DFT results

| compound | case | functional | remark | result |
|---|---|---|---|---|
| CH3CH(CH3)OH* → CH3CH(CH2)OH* + H* on Ru(0001) with 1.3 1,5-cyclooctadiene molecules per nm² preadsorbed | 1.59 nm² cell, cod: 1,5-cyclooctadiene | RPBE//rev-vdW-DF2 | the reactant is unbound in this method, so this means little | activation barrier from the adsorbed reactant 1.13 eV |
| H atom transfer from adsorbed CH3CH(CH3)NCHCH to the Al-terminated NiAl(100) surface, leaving CH3C(CH3)NCHCH* | - | r2SCAN+rVV10//rev-vdW-DF2 | the same calculation in rev-vdW-DF2 missed its lab check | activation barrier from the adsorbed reactant 0.97 eV |
| dissociation step *CH2CCHC → *CH2C + *CHC on C/Ir(111) with 3.9 C atoms per nm² already on the surface | 1.03 nm² cell | rev-vdW-DF2 | this method missed its lab check on clean surfaces' barriers; the layer rearranges into a higher form than its reference, and a lower one may exist; the search may have missed a lower arrangement of the layer | activation barrier from the adsorbed reactant 1.63 eV; reverse activation barrier from the separately adsorbed products 1.01 eV; energy of the transition state less that on the clean surface, both relative to the gas 1.03 eV |
| reaction Rh(EtCp)(cod)* → Rh(cyclo[CCH2CH2CHCHCH2CH2CH])(EtCp)* + H* on Rh(211) | cod: 1,5-cyclooctadiene | r2SCAN+rVV10//rev-vdW-DF2 | the same calculation in rev-vdW-DF2 missed its lab check; an adsorbate's ring lies on the surface, and has nearly left its metal; the slab's lower magnetic state isn't used | activation barrier from the adsorbed reactant 0.46 eV |
| reaction HfH(cyclo[CCHCHCHCH])Cp(NH)* → HfH(cyclo[CCHCHCHCH])(Cp)* + NH* on Hf/N-terminated HfN(100) | - | r2SCAN+rVV10//rev-vdW-DF2 | the same calculation in rev-vdW-DF2 missed its lab check | activation barrier from the adsorbed reactant 1.66 eV |